According to hybrid DFT (HSE06), Ti4PdAu (P4/mmm) has a calculated band gap of 0.00 eV.

According to DFT (PBEsol), Sr4Pt4InGaSn6 (P1) has a density of states within about 0.4 eV of the Fermi level of 0.366 states/eV per atom and an energy of mixing from Sr2Pt2InSn3 and Sr2Pt2GaSn3 in the Cm structure of 1.412 meV/atom.